DFT results

| compound | symmetry | case | method | remark | (V − V_0)/V_0 [%] |
|---|---|---|---|---|---|
| HfTi2C2 | P3m1, no. 156 | pressurized to 2.5 GPa | DFT-r2SCAN | - | -1.633 |
| Pb4Sn2Se5Te | P3m1, no. 156 | pressurized to 4 GPa | DFT-PBEsol | - | -6.476 |
| RuCoSi4 | R-3m | at 15 GPa | DFT-r2SCAN | - | -6.490 |
| NiAg2Mn2O6 | R3, no. 146 | pressurized to 6 GPa | DFT-HSE06 | - | -4.267 |
| IrAlO4 | I41md, no. 109 | pressurized to 10 GPa | DFT-r2SCAN | - | -3.517 |
| CO2 | Cmce, no. 64 | pressurized to 1 GPa | r2SCAN+rVV10 | doubtful | -6.622 |
| γ-MnS | P63mc | at 1.5 GPa | DFT-PBEsol | not the ground state | -3.220 |
| HfTa3Nb3C7 | R3m, no. 160 | pressurized to 7.5 GPa | DFT-r2SCAN | - | -2.257 |